First-principles data

Q: What does HSE06 on r²SCAN geometries give for an O atom (bonded to 1 Ga and 3 Zn; 2.50 Å from the defect) at an O vacancy with one H 2.2 Å away (charge -1; as H on metal; the missing O was bonded to 2 Ga and 1 Zn; the metals nearest to the vacant site are Ga at 1.6 Å, Zn at 1.7 Å, Ga at 2.7 Å, Zn at 3.1 Å and Zn at 3.2 Å) in amorphous 1:1:2 indium-gallium-zinc oxide (remark: such values missed their lab check; a learned potential made the glass; metals trap two of the electrons, and in HSE06 such forms are almost never as stable as charge +1; includes a lasting rearrangement of the glass)?
A: The C_Q (e²qQ/h) of ¹⁷O is -2.07 MHz.